Computed values

orthorhombic Mg2SiO4 (100) with a fcc Cu (111) overlayer
functional: r2SCAN+rVV10 with HSE06 band edges
remark: this method failed a lab check: a barrier's change between two metals on one substrate
electron barrier: 3.47 eV
hole barrier: 3.31 eV